Calculated properties

Calculations on RuCuAl4 (I422) (+1% uniaxial strain along [110]) with SevenNet-l3i5 (machine-learned potential) yield a mean atomic volume of 15.6 Å³/atom. Calculations on ZrSSe (P3m1) with PBE+D3(BJ) yield a mean atomic volume of 23.1 Å³/atom. Calculations on SnSiGe2 (P-4m2) (-1% (001) biaxial strain) with r2SCAN yield a mean atomic volume of 24.5 Å³/atom. Calculations on In4Al2N3As3 (Pmm2) with PBE+D3 yield a mean atomic volume of 19.6 Å³/atom.